Simulation summary

| Crystal | Case | Theory | Remark | Energy relative to the P4mm structure [meV/atom] |
|---|---|---|---|---|
| cubic perovskite BaTiO3 | started as Pm-3m | DFT-r2SCAN | doubtful: it includes the strain energy of another functional's geometry | 6.16 |